Simulation summary

## Ge1 Si1 Ta2 (Pmc2₁, #26)
r2SCAN results
ΔEf: -0.21 eV atom⁻¹

## uranium(VI) oxide (P6/mmm, #191)
rVV10 results
ΔEf: -3.19 eV atom⁻¹
observed: UO3 (phase not stated): formation enthalpy = -3.187 eV/atom (298 K)

## TaVCo4Mo2 (P-4m2)
PET-OMat-S (machine-learned potential) results
ΔEf: 0.12 eV atom⁻¹

## Ag3 Hf1 Zr2 (I4/mmm, #139)
PET-OMAD-S (machine-learned potential) results
ΔEf: -0.04 eV atom⁻¹

## K1 O6 Zr3 (Cm, #8)
r2SCAN results
ΔEf: -3.24 eV atom⁻¹

## Cu1 Pd2 Sn3 (R3̄c, #167)
WC results
remark: doubtful: it includes the strain energy of another functional's geometry
ΔEf: -0.39 eV atom⁻¹

## plutonium monoantimonide (P4/mmm, #123)
r2SCAN results
remark: doubtful: it relaxed to a cell whose proportions differ from the given one's by over 8%
ΔEf: -0.92 eV atom⁻¹
observed: PuSb (Fm-3m): formation enthalpy = -150 kJ/mol, or -0.77732 eV/atom (298 K)

## C₄H₄O₂ (P2₁, #4)
LDA results
remark: doubtful: it includes the strain energy of another functional's geometry
ΔEf: -0.36 eV atom⁻¹